First-principles data

compound  symmetry  method  remark  absorption edge at α = 10 μm⁻¹ [eV]  reflectivity R(λ = 589 nm) [%]  refractive index at a wavelength of 589 nm  refractive index at a wavelength of 193 nm  extinction coefficient κ (λ = 193 nm)
LaSeCl  F-43m  DD-r2SCANH  doubtful: the result may have an error that comes from the set-up or the analysis  5.181  14.16  2.207  2.450  1.177